{"compound": "inward hopping of O at the Cu (111) facet", "system": "9.9 oxygen adatoms per square nanometer (5 per cell), all left on the surface but the most weakly bound, which moves from its best buried site no deeper than 2.15 Å to its best site 2.15 to 4.3 Å deep", "method": "rev-vdW-DF2", "remark": "not checked against measurements; the layer reconstructs the surface, and other reconstructions may be lower; a host atom moved far off its site; metastable, as a structure with a displaced host atom lies lower; a whole plane shifted sideways, so it may depend on the slab's size; rough, as the saddle is mainly a motion of other atoms; the saddle leads to a state with a displaced host atom", "frequency factor at 300 °C [s⁻¹]": 5.8e+12}